Simulation summary

With r²SCAN+rVV10, we obtain for the reaction Si-O + H2O → Si-OH + H-O of one molecule with one Si-O bond in MgSiO3 with an amorphous structure (at one 1.6 Å bond picked for a low transition state, with the attacked Si bonded to 4 O, and the leaving O to 1 Si and 3 Mg at angles of 116°, 118° and 139° to the bond, with the molecule beside it, before it reacts) (remark: a learned potential made the glass; other bonds change too) a distance of the departing oxygen atom from the attacked silicon atom of 1.61 Å, a distance from the molecule-derived O to the attacked Si site of 2.85 Å, an O(molecule)–H(transferred) distance of 1.01 Å and an O(leaving)–H(transferred) distance of 2.67 Å.
Calculations on the reaction Si-O + HF → Si-F + H-O of one molecule with one Si-O bond in Si30B8O72 model of borosilicate glass with four B for every 15 Si (state: pre-reaction complex, site: one bond selected for low TS energy, length: 1.62 Å, attacked Si neighbours: 4 O, leaving O neighbours: 2 Si, bond angle at leaving O: 130°) with r²SCAN+rVV10 (remark: the glass is a bond-switching model) yield a distance of the departing oxygen atom from the attacked silicon atom of 1.62 Å, a distance from the molecule-derived F to the attacked Si site of 3.12 Å, a F(molecule)–H(transferred) distance of 0.96 Å and an O(leaving)–H(transferred) distance of 3.33 Å.
With r²SCAN+rVV10, we obtain for the reaction Si-O + H2 → Si-H + H-O of one molecule with one Si-O bond in SiOCN (amorphous, 11 at% H, model formula Si40O40N18C10H14) (product state for one representative 1.62 Å bond, attacked Si coordinated to 3 O and 1 N, leaving O coordinated to 2 Si at 120° to that bond) (remark: the glass is a bond-switching model; the attacked bond doesn't fully break) a distance of the departing oxygen atom from the attacked silicon atom of 2.04 Å, a distance between the attacked Si and the attacking H of the molecule of 1.44 Å, a distance between the molecule's attacking and transferred hydrogen atoms of 3.96 Å and an O(leaving)–H(transferred) distance of 0.98 Å.
With r²SCAN+rVV10, we obtain for the reaction Si-O + H2O → Si-OH + H-O of one molecule with one Si-O bond in compacted SiO2 glass (encounter complex before reaction at one typical 1.61 Å bond, first shell of attacked Si: 4 O, of departing O: 2 Si, angle at O 143°) (remark: the glass is a bond-switching model; other bonds change too) a distance of the departing oxygen atom from the attacked silicon atom of 1.62 Å, a distance from the molecule-derived O to the attacked Si site of 2.90 Å, an O(molecule)–H(transferred) distance of 0.98 Å and an O(leaving)–H(transferred) distance of 2.46 Å.
With r²SCAN+rVV10, we obtain for the reaction Si-O + H2 → Si-H + H-O of one molecule with one Si-O bond in amorphous HfSiO4 (at one 1.61 Å bond picked as typical, with the attacked Si bonded to 4 O, and the leaving O to 2 Si at an angle of 136° to the bond, in the product) (remark: a learned potential made the glass; other bonds change too; the attacked bond doesn't fully break) a distance of the departing oxygen atom from the attacked silicon atom of 2.04 Å, a distance between the attacked Si and the attacking H of the molecule of 1.47 Å, a distance between the molecule's attacking and transferred hydrogen atoms of 3.07 Å and an O(leaving)–H(transferred) distance of 0.98 Å.
Calculations on the reaction Si-O + H2O → Si-OH + H-O of one molecule with one Si-O bond in bridged organosilica glass (SiCOH) with 25% CH2 and 75% O bridges (simulated as Si32C16O48H32) (at the TS geometry for scission of a representative 1.63 Å bond in a 145° Si–O–Si linkage, attacked Si attached to 2 O and 2 C, leaving-group O to 2 Si) with r²SCAN+rVV10 (remark: the glass is a bond-switching model) yield a distance of the departing oxygen atom from the attacked silicon atom of 2.13 Å, a distance from the molecule-derived O to the attacked Si site of 1.77 Å, an O(molecule)–H(transferred) distance of 1.69 Å and an O(leaving)–H(transferred) distance of 1.00 Å.
Calculations on the reaction Si-O + NH3 → Si-NH2 + H-O of one molecule with one Si-O bond in amorphous Si2N2O (at one 1.61 Å bond picked as typical, with the attacked Si bonded to 1 O and 3 N, and the leaving O to 2 Si at an angle of 163° to the bond, with the molecule beside it, before it reacts) with r²SCAN+rVV10 (remark: a learned potential made the glass; other bonds change too) yield a distance of the departing oxygen atom from the attacked silicon atom of 1.63 Å, a distance from the molecule-derived N to the attacked Si site of 3.61 Å, a N(molecule)–H(transferred) distance of 1.03 Å and an O(leaving)–H(transferred) distance of 3.65 Å.
With r²SCAN+rVV10, we obtain for the reaction Si-OH + HF → Si-F + H2O of one molecule with one Si-OH bond in amorphous SiO2 with one OH group to six Si (modelled as Si36O75H6) (at one 1.61 Å bond picked as typical, with the attacked Si bonded to 4 O, and the leaving O to 1 H and 1 Si at an angle of 124° to the bond, with the molecule beside it, before it reacts) (remark: the glass is a bond-switching model) a distance of the departing oxygen atom from the attacked silicon atom of 1.61 Å, a distance from the molecule-derived F to the attacked Si site of 4.67 Å, a F(molecule)–H(transferred) distance of 0.97 Å and an O(leaving)–H(transferred) distance of 3.56 Å.
With r²SCAN+rVV10, we obtain for the reaction Si-O + NH3 → Si-NH2 + H-O of one molecule with one Si-O bond in OSG network (SiCOH) of composition Si27C18O45H54 with 1.5 silicon atoms per CH3 group (in the cleavage product of one 1.64 Å bond selected for a low saddle-point energy, between the attacked Si (bonded to 3 O, 1 C) and the leaving O (bonded to 2 Si, bond angle 130°)) (remark: the glass is a bond-switching model) a distance of the departing oxygen atom from the attacked silicon atom of 3.32 Å, a distance from the molecule-derived N to the attacked Si site of 1.73 Å, a N(molecule)–H(transferred) distance of 1.66 Å and an O(leaving)–H(transferred) distance of 1.01 Å.
Calculations on the reaction Si-O + H2O → Si-OH + H-O of one molecule with one Si-O bond in amorphous Hf2Si2O5N2 (at one 1.59 Å bond picked as typical, with the attacked Si bonded to 3 O and 1 N, and the leaving O to 2 Si at an angle of 171° to the bond, with the molecule beside it, before it reacts) with r²SCAN+rVV10 (remark: a learned potential made the glass; other bonds change too) yield a distance of the departing oxygen atom from the attacked silicon atom of 1.59 Å, a distance from the molecule-derived O to the attacked Si site of 4.54 Å, an O(molecule)–H(transferred) distance of 1.03 Å and an O(leaving)–H(transferred) distance of 3.25 Å.
Calculations on the reaction Si-O + NH3 → Si-NH2 + H-O of one molecule with one Si-O bond in methylated silica glass (SiCOH) with three Si atoms per methyl group (simulation cell Si30C10O55H30) (encounter complex before reaction at one typical 1.62 Å bond, first shell of attacked Si: 4 O, of departing O: 2 Si, angle at O 137°) with r²SCAN+rVV10 (remark: the glass is a bond-switching model) yield a distance of the departing oxygen atom from the attacked silicon atom of 1.62 Å, a distance from the molecule-derived N to the attacked Si site of 3.74 Å, a N(molecule)–H(transferred) distance of 1.02 Å and an O(leaving)–H(transferred) distance of 2.98 Å.
Calculations on the reaction Si-O + H2O → Si-OH + H-O of one molecule with one Si-O bond in La2Si2O7 with an amorphous structure (at one 1.64 Å bond picked as typical, with the attacked Si bonded to 4 O, and the leaving O to 1 Si and 2 La at angles of 95° and 118° to the bond, in the product) with r²SCAN+rVV10 (remark: a learned potential made the glass; other bonds change too) yield a distance of the departing oxygen atom from the attacked silicon atom of 3.13 Å, a distance from the molecule-derived O to the attacked Si site of 1.68 Å, an O(molecule)–H(transferred) distance of 3.09 Å and an O(leaving)–H(transferred) distance of 0.97 Å.
With r²SCAN+rVV10, we obtain for the reaction Si-O + NH3 → Si-NH2 + H-O of one molecule with one Si-O bond in borophosphosilicate glass with three B and two P to 14 Si (modelled as Si28B6P4O75) (at one 1.61 Å bond picked as typical, with the attacked Si bonded to 4 O, and the leaving O to 2 Si at an angle of 150° to the bond, in the product) (remark: the glass is a bond-switching model) a distance of the departing oxygen atom from the attacked silicon atom of 3.22 Å, a distance from the molecule-derived N to the attacked Si site of 1.67 Å, a N(molecule)–H(transferred) distance of 3.00 Å and an O(leaving)–H(transferred) distance of 0.97 Å.
With r²SCAN+rVV10, we obtain for the reaction Si-O + H2O → Si-OH + H-O of one molecule with one Si-O bond in organosilicate glass (SiCOH) with CH3/Si = 1 (Si22C22O33H66 model) (one representative Si–O–Si bridge (angle 148°, bond to be broken 1.63 Å), attacked Si linked to 3 O and 1 C, leaving O to 2 Si, molecule alongside but not yet reacted) (remark: the glass is a bond-switching model) a distance of the departing oxygen atom from the attacked silicon atom of 1.62 Å, a distance from the molecule-derived O to the attacked Si site of 3.35 Å, an O(molecule)–H(transferred) distance of 0.97 Å and an O(leaving)–H(transferred) distance of 4.49 Å.
With r²SCAN+rVV10, we obtain for the reaction Si-O + HCl → Si-Cl + H-O of one molecule with one Si-O bond in SiCO glass without hydrogen (carbon content 9 at.%, represented by Si42C10O64) (in the cleavage product of one 1.7 Å bond selected for a low saddle-point energy, between the attacked Si (bonded to 3 O, 1 C) and the leaving O (bonded to 2 Si, bond angle 125°)) (remark: the glass is a bond-switching model) a distance of the departing oxygen atom from the attacked silicon atom of 3.41 Å, a distance from the molecule-derived Cl to the attacked Si site of 2.05 Å, a Cl(molecule)–H(transferred) distance of 2.49 Å and an O(leaving)–H(transferred) distance of 0.97 Å.
With r²SCAN+rVV10, we obtain for the reaction Si-O + NH3 → Si-NH2 + H-O of one molecule with one Si-O bond in non-crystalline SiOₓ of composition x = 1.75 (Si40O70 cell) (after reaction at a typical 1.61 Å bond between the Si under attack (4 O neighbors) and the leaving O (2 Si neighbors, bond angle 142°)) (remark: the glass is a bond-switching model) a distance of the departing oxygen atom from the attacked silicon atom of 3.02 Å, a distance from the molecule-derived N to the attacked Si site of 1.69 Å, a N(molecule)–H(transferred) distance of 2.78 Å and an O(leaving)–H(transferred) distance of 0.97 Å.
With r²SCAN+rVV10, we obtain for the reaction Si-O + HF → Si-F + H-O of one molecule with one Si-O bond in amorphous Al2SiO5 (at one 1.58 Å bond picked for a low transition state, with the attacked Si bonded to 4 O, and the leaving O to 1 Si and 1 Al at an angle of 142° to the bond, with the molecule beside it, before it reacts) (remark: a learned potential made the glass) a distance of the departing oxygen atom from the attacked silicon atom of 1.57 Å, a distance from the molecule-derived F to the attacked Si site of 3.89 Å, a F(molecule)–H(transferred) distance of 0.99 Å and an O(leaving)–H(transferred) distance of 2.59 Å.
Calculations on the reaction Si-O + H2O → Si-OH + H-O of one molecule with one Si-O bond in phosphosilicate glass with one P to eight Si (modelled as Si32P4O74) (at one 1.63 Å bond picked for a low transition state, with the attacked Si bonded to 4 O, and the leaving O to 2 Si at an angle of 126° to the bond, in the product) with r²SCAN+rVV10 (remark: the glass is a bond-switching model) yield a distance of the departing oxygen atom from the attacked silicon atom of 3.21 Å, a distance from the molecule-derived O to the attacked Si site of 1.63 Å, an O(molecule)–H(transferred) distance of 1.77 Å and an O(leaving)–H(transferred) distance of 0.98 Å.
Calculations on the reaction Si-O + HF → Si-F + H-O of one molecule with one Si-O bond in fluorosilicate glass (SiOF) with 7% F (modelled as Si36F8O68) (at one 1.63 Å bond picked as typical, with the attacked Si bonded to 4 O, and the leaving O to 2 Si at an angle of 130° to the bond, with the molecule beside it, before it reacts) with r²SCAN+rVV10 (remark: the glass is a bond-switching model) yield a distance of the departing oxygen atom from the attacked silicon atom of 1.62 Å, a distance from the molecule-derived F to the attacked Si site of 3.42 Å, a F(molecule)–H(transferred) distance of 0.97 Å and an O(leaving)–H(transferred) distance of 2.92 Å.